Computed values

r2SCAN run on HfFeIrIn (F-43m, cubic) finished: DOS at the Fermi level = 0.43 per eV per atom
r2SCAN run on LaCu2Sn2 (C2/m, monoclinic), recoil-free γ-ray resonance absorption by tin-119 finished: Sn IS vs. CaSnO3 or SnO2 = 1.82 mm/s, Sn quadrupole splitting = -1.53 mm/s, zz component of the Sn electric-field-gradient tensor in its principal axis system = 17.3 ×10²¹ V/m², asymmetry parameter of the electric field gradient at Sn = 0.66
r2SCAN run on Ba2AgIn (P2_1/m, monoclinic) finished: λ at the reflectance dip = 440 nm, R_min at the reflectivity dip = 35 %
r2SCAN+U run on TlMnIn2O6 (P1, triclinic) finished: density of states effective mass for electrons = 0.25 m0, electron effective density of states (Nc) at room temperature = 3.1e+18 cm⁻³, energy separation to the next conduction band of the same spin = 0.94 eV, hole effective mass m_p* = 3.9 m0, hole density-of-states effective mass = 4.9 m0, valence band effective density of states N_v at room temperature = 2.8e+20 cm⁻³
r2SCAN run on ordered Hf0.5Zr0.5Ag2 (P4/mmm, tetragonal) finished: ΔE_f = -0.02 eV/atom
r2SCAN+U run on RbCrF6 (R-3, rhombohedral) finished: saturation magnetization = 0.098 T
r2SCAN+U run on NaCrGe2O6 (C2/c, monoclinic) finished: C11 = 200 GPa, C12 = 69.4 GPa, C13 = 56.8 GPa, C22 = 175 GPa, C23 = 58.7 GPa, C33 = 224 GPa
r2SCAN run on NiCu2 (Cmcm, orthorhombic) finished: real part of the dielectric function at 633 nm = -8.8, dielectric loss factor ε″ at 633 nm wavelength = 20
r2SCAN + SOC run on NbMnIr2 (P4/mmm) finished: magneto-crystalline anisotropy energy density K_MCA = 5.93 MJ/m³, magneto-crystalline anisotropy energy E_MCA = 2.2 meV per magnetic atom
r2SCAN run on CaLa4Co (P2_1/m, monoclinic) finished: number of electrons in occupied 5d states per La atom = 2.4, DOS-weighted average of E − E_F over occupied La 5d states = -1.14 eV, number of electrons in occupied 4f states per La atom = 0.1, DOS-weighted average of E − E_F over occupied La 4f states = -1.10 eV, number of electrons in occupied 3d states per Co atom = 7.9, DOS-weighted average of E − E_F over occupied Co 3d states = -1.65 eV
r2SCAN run on Cr3Se2S2 (C2/m, monoclinic) finished: DOS at the Fermi level = 0.20 per eV per atom
r2SCAN run on MoZn7 (Fm-3m) finished: mean net atomic charge of Mo from Bader analysis = 0.15 e, mean net atomic charge of Zn from Bader analysis = -0.02 e
r2SCAN run on ZrTi2Ni2Pd2As4 (Pm, monoclinic) finished: C11 = 184 GPa, C12 = 104 GPa, C13 = 101 GPa, C22 = 213 GPa, C23 = 116 GPa, C33 = 245 GPa
r2SCAN run on TbAsO4 (I41/amd) finished: mean net atomic charge of Tb from Bader analysis = 2.31 e, mean net atomic charge of As from Bader analysis = 2.85 e, mean net atomic charge of O from Bader analysis = -1.29 e
r2SCAN+U run on Na3Tl3CoF8 (R-3m) finished: shortest Co–F distance = 2.07 Å, shortest Na–F distance = 2.30 Å, shortest Tl–F distance = 2.74 Å
r2SCAN run on Nb2Pd9Cu (P4/mmm) finished: shortest Nb–Pd distance = 2.66 Å, minimum Pd–Pd interatomic distance = 2.75 Å, shortest Pd–Cu distance = 2.77 Å
r2SCAN run on Mg2Rh4GaSn (P4/mmm, tetragonal) finished: mean net atomic charge of Mg from Bader analysis = 1.61 e, mean net atomic charge of Rh from Bader analysis = -1.05 e, mean net atomic charge of Ga from Bader analysis = 0.45 e, mean net atomic charge of Sn from Bader analysis = 0.53 e
r2SCAN+rVV10 run on Rb2SnTe2Se (P-1, triclinic) finished: average atomic basin volume of rubidium from Bader analysis = 30.8 Å3, average atomic basin volume of tin from Bader analysis = 24.0 Å3, average atomic basin volume of tellurium from Bader analysis = 57.7 Å3, average atomic basin volume of selenium from Bader analysis = 43.0 Å3
r2SCAN run on PtAsO4 (I4_1md, tetragonal) finished: volume per atom = 10.8 Å³ per atom
r2SCAN+rVV10 run on rock-salt CsH (Fm-3m) finished: density of states effective mass for electrons = 1.2 m0, electron effective density of states (Nc) at room temperature = 3.2e+19 cm⁻³, ΔE to next CB = 2.53 eV, hole effective mass m_p* = 0.77 m0, hole density-of-states effective mass = 1.9 m0, valence band effective density of states N_v at room temperature = 6.5e+19 cm⁻³
r2SCAN run on Ca2RuCu3Ge4 (P-4m2, tetragonal) finished: L* value = 81, a* coordinate in CIELAB color space = -1, b* coordinate in CIELAB colour space = 12, C* = 12
r2SCAN+rVV10 run on C38H24Co2N6O10 (P-1, triclinic) finished: on-site magnetic moment m_Co = 2.50 μB
r2SCAN run on NbPt9Al2 (P4/mmm, tetragonal) finished: shortest Pt–Al distance = 2.70 Å, minimum Pt–Pt interatomic distance = 2.76 Å, shortest Nb–Pt distance = 2.77 Å
r2SCAN+rVV10 shifted to the HSE06 gap run on Na2CdSe2 (P3m1, trigonal) finished: long-wavelength refractive index = 2.31, clamped-ion dielectric permittivity ε(∞) = 5.35, n(589 nm) = 2.49, optical birefringence (λ → ∞) = 0.051, birefringence at 589 nm = 0.007, photon energy hν at the 1 per micron onset of direct absorption = 1.57 eV